{"compound": "the reaction H2* → 2 H* on Mo(321) precovered with 10.8 O per nm²", "system": "1.11 nm² cell", "method": "harmonic transition-state theory on RPBE//rev-vdW-DF2", "remark": "may be too fast, as any rise to the separated fragments isn't counted", "log10 kb (s⁻¹ per site, unit coverages) at 300 °C": 3.0}
{"compound": "TiSi2(111) surface reaction SiH3Cl* → SiH2Cl* + H* (C54 structure, Si-terminated slab, 17.6 at./nm² of preadsorbed Ti)", "system": "surface cell area 1.36 nm²", "method": "harmonic transition-state theory on rev-vdW-DF2", "remark": "this method missed its lab check on clean surfaces' barriers; the program warned about an electronic state; an adsorbed state may be short-lived; the path may rise further; only an estimate, as no saddle converged; may be too fast, as any rise to the separated fragments isn't counted; a reactant or product has no intact minimum; further bonds break past the saddle", "log10 kb (s⁻¹ per site, unit coverages) at 300 °C": -13.6}